DFT results

DFT-PBEsol run on SnGe3O8 (space group Immm) finished: mean nearest-neighbour (NN) distance of germanium for a coordination number of 6 = 1.918 Å
DFT (LDA) run on Sn2SiGeO8 (space group Immm) finished: mean nearest-neighbour (NN) distance of germanium for a coordination number of 6 = 1.906 Å
DFT-PBEsol run on HfGe2SiO8 (space group Pm) finished: mean nearest-neighbour (NN) distance of germanium for a coordination number of 6 = 1.905 Å
DFT-PBEsol run on ZrSiGe2O8 (space group P2/m) finished: mean nearest-neighbour (NN) distance of germanium for a coordination number of 6 = 1.909 Å, mean nearest-neighbour (NN) distance of silicon for a coordination number of 6 = 1.831 Å